Computed values

Calculations on an undercoordinated In with one dangling bond, two bonds to As and one to O near the interface of Al2O3-capped, In-terminated InAs(001) (0.5 Å into the InAs from interface 2, the lower cation-terminated (001) face of InAs against Al2O3, Fermi level at the VBM of InAs, against H2 molecules) with r2SCAN (remark: one site in one model; not checked against measurements) yield a formation energy of the defect in charge state 0 relative to the same site passivated by hydrogen of 0.12 eV.
Calculations on an In atom (bonded to 6 O; 3.89 Å from the defect) at an O vacancy holding one H (charge +1; as H on metal; the missing O was bonded to 2 In and 2 Zn; nearest metals Zn at 2.2 Å, Zn at 2.3 Å, In at 2.3 Å, In at 2.6 Å and In at 3.0 Å) in amorphous ternary oxide containing indium and zinc in a mole ratio of 2 to 1 with r2SCAN (remark: not checked against measurements; a learned potential made the glass; without the cell's charged background, about 0.2 eV higher per unit of positive charge; with the core hole its sign may differ) yield an initial-state In 1s binding energy relative to the average for indium in the defect-free film of -0.17 eV and a ΔEB(In 1s, initial state) with respect to the same site in the defect-free cell of -0.03 eV.
With r2SCAN+rVV10, we obtain for the ligand transfer Cl* + H(Me2amd) → Me2amd* + HCl (Me2amd = N,N'-dimethylacetamidinate), which hands Me2amd to a top Hf atom (originally bonded to 4 O and 3 Cl) on surface-chlorinated monoclinic HfO2(-111) (Cl coverage: 9.2 atoms/nm²) (1.31 nm² supercell) (remark: not checked against measurements; a far lower form of the product probably exists; a surface atom is also pulled from its site; includes the strain of a crowded layer) an energy of the adsorbed products relative to the separated reactants, before desorption of 1.63 eV.
Calculations on an additional rhodium atom in the amorphous TiO2 matrix (ground-state site in each structural model, averaged over models) with r2SCAN (remark: not checked against measurements; a learned potential made the glass) yield a (+3/+1) charge transition level above the VBM of 2.04 eV.
Calculations on an O atom (bonded to 2 In and 1 Ga; 2.92 Å from the defect) at an O vacancy holding one H (charge +1; as H on metal; the missing O was bonded to 2 In, 1 Ga and 1 Zn; nearest metals Ga at 1.6 Å, Zn at 2.1 Å, In at 2.4 Å, In at 2.5 Å and Ga at 3.2 Å) in amorphous oxide with a metal composition of In:Ga:Zn = 4:1:1 with r2SCAN (remark: such values missed their lab check; a learned potential made the glass) yield a ¹⁷O QCC (C_Q) of 5.23 MHz and a ηQ of 0.06.
Calculations on the ligand transfer O* + Hacnac → O-H* + acnac* (acnac = 4-iminopent-2-en-2-olate), which hands acnac to a top Mg atom (originally bonded to 5 O) on clean (100) surface of MgO (1.41 nm² supercell) with rev-vdW-DF2//r2SCAN+rVV10 (remark: not checked against measurements) yield an adsorption energy before reaction (negative if bound) of -0.93 eV and a ΔE_rxn from separated reactants to product, lowest-energy surface structure found of -0.72 eV.
Calculations on a nitrogen adatom on platinum (100) with RPBE (remark: the same calculation in r2SCAN+rVV10 missed its lab check on barriers) yield an adatom migration barrier for hopping in the most favourable direction of 0.271 eV.
Calculations on the reaction P-O + H2S → P-SH + H-O of one molecule with one P-O bond in borophosphosilicate glass with three B and two P to 14 Si (modelled as Si28B6P4O75) (at one 1.58 Å bond picked for a low transition state, with the attacked P bonded to 4 O, and the leaving O to 1 P and 1 Si at an angle of 131° to the bond, in the product) with r2SCAN+rVV10 (remark: the glass is a bond-switching model) yield a r(P_attacked–O_leaving) of 3.37 Å, a r(P_attacked–S_molecule) of 2.04 Å, a separation of the migrating hydrogen from the molecule-derived sulfur of 4.35 Å and a distance between the leaving O and the transferred H of 1.00 Å.